First-principles data

[r²SCAN] ZrPt2Cu (Pmmn), (001) surface (remark: on (001), O next to Zr, H to Pt and Zr): r²SCAN barrier height ΔE‡ for dissociating adsorbed H2O = 0.72 eV, H2O dissociation barrier starting from the gas-phase molecule at the r2SCAN level = 0.09 eV, energy of dissociatively adsorbed H2O with adjacent fragments, using the r²SCAN functional = -0.77 eV, H2O dissociation TS energy (r2SCAN) = 0.089 eV
[r²SCAN] monoclinic Hf2Ti2N3 (C2/m, No. 12), (31-1) surface plane (remark: on (31−1), next to Hf): r²SCAN barrier height ΔE‡ for dissociating adsorbed H2O = 0.25 eV, H2O dissociation TS energy (r2SCAN) = -0.565 eV
[r²SCAN] tetragonal TaMoN (P4/nmm, No. 129), (001) surface plane (remark: on (001), O next to Ta, H to N and Ta): r²SCAN barrier height ΔE‡ for dissociating adsorbed H2O = 0.46 eV, H2O dissociation TS energy (r2SCAN) = -0.242 eV
[r²SCAN] NdNiIn4 (Cmcm), (010) surface (remark: on (010), O next to Nd, H to In and Nd): r²SCAN barrier height ΔE‡ for dissociating adsorbed H2O = 0.66 eV, H2O dissociation TS energy (r2SCAN) = -0.232 eV, energy of dissociatively adsorbed H2O with adjacent fragments, using the r²SCAN functional = -1.11 eV
[r²SCAN] tetragonal MgZrAg (P4/nmm, No. 129), (001) surface plane (remark: on (001), nearest to Mg): r²SCAN barrier height ΔE‡ for dissociating adsorbed H2O = 0.44 eV, H2O dissociation TS energy (r2SCAN) = -0.183 eV
[r²SCAN] HfTi2N2 (Immm), (103) surface (remark: on (103), O nearest to Ti, H to Hf): r²SCAN barrier height ΔE‡ for dissociating adsorbed H2O = 0.30 eV, H2O dissociation TS energy (r2SCAN) = -0.431 eV
[r²SCAN] Zr2Ni2Si3 (Cmcm), (010) surface (remark: on (010), O next to Zr, H to Si and Zr): r²SCAN barrier height ΔE‡ for dissociating adsorbed H2O = 0.65 eV, energy of dissociatively adsorbed H2O with adjacent fragments, using the r²SCAN functional = -1.17 eV, H2O dissociation TS energy (r2SCAN) = -0.299 eV
[r²SCAN] monoclinic Ta2Nb3C4 (C2/m, No. 12), (31-2) surface plane (remark: on (31−2), next to Nb and Ta): r²SCAN barrier height ΔE‡ for dissociating adsorbed H2O = 0.52 eV, energy of dissociatively adsorbed H2O with adjacent fragments, using the r²SCAN functional = -1.65 eV, H2O dissociation TS energy (r2SCAN) = -0.196 eV